Simulation summary

At the r²SCAN+rVV10 level, a (111)-oriented Cu2HgSiTe2Se2 surface (Fmm2, #42) (a half-occupied layer of Hg termination above Te, from the bulk band edges) shows an EA of 4.40 eV.
At the hybrid DFT (HSE06) level, the (10-1) surface of NaMnF4 (P21/c) (ending in F over F and NaMn, from the bulk band edges) shows an EA of 4.73 eV.
At the hybrid DFT (HSE06) level, a (010)-oriented beta-Zn2P2O7 surface (C2/m, #12) (Zn termination above 2 O, from the bulk band edges) shows an EA of 2.13 eV.
At the r²SCAN+U level, the (001) surface of NaFeF3 (Cmcm) (ending in NaF over F, from the bulk band edges) shows an EA of 1.43 eV.
At the r²SCAN+U+rVV10 level, a (101)-oriented Mn(OH)Cl surface (Pnma, #62) (Cl termination above Cl, from the bulk band edges) shows an EA of 2.88 eV.
According to DFT (r2SCAN), the (010) surface of SnB4O7 (Pmn21) (ending in Sn (out of SnB2) over 2 O, 2 B (out of SnB2) and O, from the bulk band edges) has an EA of 1.16 eV.
According to DFT (r2SCAN), the (010) surface of SrBi2B4O10 (P-1) (ending in half a plane of O over B, from the bulk band edges) has an EA of 1.99 eV.
At the hybrid DFT (HSE06) level, a (101)-oriented scheelite-type HfGeO4 surface (HfO termination above O, from the bulk band edges) shows an EA of 1.48 eV.
At the r²SCAN+U level, the (101) surface of BaCrF4 (I4/mcm) (ending in F over Ba, from the bulk band edges) shows an EA of 0.37 eV.
According to hybrid DFT (HSE06), a (110)-oriented Bi3InS6 surface (Cmc2_1, #36) (S termination above Bi, from the bulk band edges) has an EA of 4.28 eV.
According to hybrid DFT (HSE06), a (001)-oriented Sb2S6O21 surface (P-1, #2) (O termination above O and S, from the bulk band edges) has an EA of 3.92 eV.
According to r²SCAN+rVV10, the (011) surface of EuCl2 (Pnma) (ending in Cl over Cl and Eu, from the bulk band edges) has an EA of 2.57 eV.
According to hybrid DFT (HSE06), the (111) surface of TiBO3 (C2/c) (ending in O over TiBO, from the bulk band edges) has an EA of 2.90 eV.
According to hybrid DFT (HSE06), a (110)-oriented Mg2B24C surface (P-4n2, #118) (a half-occupied layer of B termination above 2 B, from the bulk band edges) has an EA of 3.62 eV.
According to DFT (r2SCAN), the (100) surface of K2Sn2O3 (I213) (ending in half a plane of K4O2 over O, from the bulk band edges) (remark: The ionisation energy lies outside the usual range, so it may be wrong) has an EA of -0.25 eV.
According to hybrid DFT (HSE06), a (010)-oriented BaLa2NiO5 surface (Immm, #71) (2 O termination above BaLa2NiO, from the bulk band edges) has an EA of 2.27 eV.
At the hybrid DFT (HSE06) level, the (101) surface of Zn2SnSiAs4 (I-42m) (ending in As over Zn, from the bulk band edges) shows an EA of 4.31 eV.
According to hybrid DFT (HSE06), the (22-1) surface of ZrPN3 (C2/c) (ending in 2 N over N, from the bulk band edges) has an EA of 3.80 eV.
At the hybrid DFT (HSE06) level, a (001)-oriented SrCaZn2F8 surface (I-4, #82) (2 F termination above SrZn, from the bulk band edges) shows an EA of 2.36 eV.
According to DFT (r2SCAN), a (100)-oriented AgPdZr2F11 surface (C2/m, #12) (F termination above F and 2 F, from the bulk band edges) has an EA of 5.94 eV.
According to hybrid DFT (HSE06), the (01-12) surface of AgCoF3 (R-3c) (ending in F over Co, from the bulk band edges) has an EA of 3.61 eV.
According to hybrid DFT (HSE06), a (111)-oriented TaVO4 surface (P2/c, #13) (O termination above O and O, from the bulk band edges) has an EA of 3.66 eV.
At the hybrid DFT (HSE06) level, the (13-1) surface of Ag2Mg2SeO6 (C2/m) (ending in O over 2 O, from the bulk band edges) shows an EA of 4.13 eV.
At the DFT (r2SCAN) level, a (001)-oriented RhAsS surface (Pca2_1, #29) (As termination above Rh, from the bulk band edges) shows an EA of 4.49 eV.